Calculated properties

compound & symmetry & system & method & remark & electron affinity [eV] \\
\hline
(1 0 1) orthorhombic Rb$_2$O$_2$ surface & #71 & top layer Rb, then 2 O, from the bulk band edges & HSE & The ionisation energy lies outside the usual range, so it may be wrong & -0.84 \\
(2 0 $\bar{1}$) monoclinic Sr$_2$CuAs$_2$O$_8$ surface & #12 & top layer Sr, then O, from the bulk band edges & HSE & - & 2.13 \\
(0001) rhombohedral TlSbTe$_2$ surface & #166 & top layer half a layer of Tl, then Te, from the bulk band edges & r²SCAN+rVV10 & - & 3.49 \\
HgCdTe2 & P-4m2 & (112) surface, ending in HgCdTe2 over HgCdTe2, from the bulk band edges & HSE & - & 4.73 \\
(1 0 0) orthorhombic Cr$_2$CaO$_4$ surface & #62 & top layer Ca, then O, from the bulk band edges & r²SCAN+U & - & 0.65 \\
(1 0 $\bar{1}$) monoclinic ordered In$_{0.25}$Al$_{0.75}$N surface & #8 & top layer InAlN$_2$, then N, from the bulk band edges & r²SCAN & - & 2.28 \\
(01$\bar{1}$1) β2-ThNa$_2$F$_6$ surface & - & top layer half a layer of F, then F and F, from the bulk band edges & HSE & - & 1.61 \\
(0 1 0) monoclinic FeMnBaF$_7$ surface & #14 & top layer F, then F, from the bulk band edges & HSE & - & 4.12 \\